Computed values

## gas-phase ligand-exchange intermediate for WCl$_{6}$ + Al(N(CH$_{3}$)$_{2}$)3 → W(N(CH$_{3}$)$_{2}$)Cl$_{5}$ + Al(N(CH$_{3}$)$_{2}$)2Cl, singlet state, after bond formation but before bond cleavage
ωB97X-D3(BJ) results
molar entropy at 298 K and 1 bar referenced to the isolated reactants: -204.9 J/(mol K)
sum of Hirshfeld charges on the atoms of the first reactant: 0.05 e

## reactant-side complex (gas-phase ligand exchange, NbH$_{3}$F$_{2}$ + BH$_{3}$ → NbH$_{4}$F + BH$_{2}$F), singlet state
ωB97X-D3(BJ) results
molar entropy at 298 K and 1 bar referenced to the isolated reactants: -156.6 J/(mol K)
Nb···B separation in the additional bonding contact between the reactants: 2.21 Å
MBO of the extra Nb–B bond between the two reactants: 0.68
Nb···H separation in the additional bonding contact between the reactants: 2.02 Å
MBO of the extra Nb–H bond between the two reactants: 0.28
H···B separation in the shorter of the additional bonds joining the reactants: 1.26 Å

## product complex of the gas-phase silylation Rh(MeCp)(chd) + SiH4 → Rh(SiH3)(chd) + MeCpH, singlet; MeCpH: 1-methylcyclopentadiene, chd: 1,3-cyclohexadiene
ωB97X-D3(BJ) results
molar entropy at 298 K and 1 bar referenced to the isolated reactants: -168.3 J/(mol K)
sum of Hirshfeld charges on the atoms of the first reactant: 0.16 e

## the reactant complex of the gas-phase insertion W(CH3)6 + SiH2 → W(SiH2CH3)(CH3)5, singlet
ωB97X-D3(BJ) results
molar entropy at 298 K and 1 bar referenced to the isolated reactants: -133.0 J/(mol K)
H···Si separation in the additional bonding contact between the reactants: 1.97 Å
MBO of the extra H–Si bond between the two reactants: 0.17
sum of Hirshfeld charges on the atoms of the first reactant: 0.19 e